Computed values

CaZrO3(010) slab (space group #63), thickness t = 5.2 Å | DFT-HSE06 | theoretical Eg (direct) 2.801 eV
Au4GeBi2(110) slab (space group #11), thickness t = 9.0 Å | DFT-PBEsol | vacuum work function 4.20 eV
Hf3Rh2In3 (space group #189), point defect Ir_Rh, 1 out of 6 | DFT-r2SCAN | substitution energy E_sub -0.22 eV
TiWAl6 (space group C2/m), neutral N interstitial, 24-atom cell | DFT-PBEsol | DOS near EF (about ±0.4 eV) 0.358 states/eV per atom
Hf3Al2(100) slab (space group #136), thickness t = 15.0 Å | DFT-HSE06 | theoretical VBM–CBM gap 0.00 eV
cubic Laves phase NbCr2, point defect Sb_Cr, 1 out of 16 | rMS-RPBEl | substitution energy E_sub -0.32 eV
FrLuS2 (space group P63/mmc), (11-20) surface, 7.9 Å film | DFT-HSE06 | theoretical Eg (direct) 3.143 eV
In2GaP3 (space group #25), point defect In_P^{0} (site 1 of 4), calculated in a cell of 24 atoms | DFT-PBEsol (remark: doubtful: the moment doesn't fit the electron count, so bands are partly filled on this k-mesh) | net spin magnetisation per cell 0.779 μ_B | largest atomic spin magnetic moment 0.122 μ_B